Computed values

formula	method	remark	result
Ir(111) on Cu2O(111) (cuprite structure)	r²SCAN+rVV10	this method failed a lab check: a work of adhesion's change between two substrates	work of separation 2.27 J/m2; effective work of adhesion min(W_sep, 2γ_metal) 2.27 J/m2; angle of contact 103 deg
I-42d AgInS2(110) on I-42d ZnSnAs2(110)	r²SCAN+rVV10	-	work of separation 1.34 J/m2; shortest interfacial contact distance 2.40 angstrom; interface dipole 0.32 eV
trigonal Ta₂C(0001)/hexagonal Ta₃AlC₂(0001) stack	r²SCAN+rVV10	-	work of separation 6.87 J/m2; shortest interfacial contact distance 2.99 angstrom; contact potential Vc -0.03 eV
orthorhombic Cu₂GeTe₃(101)/trigonal CaCd₂As₂(0001) stack	r²SCAN+rVV10	this method failed a lab check: work of separation	work of separation 0.92 J/m2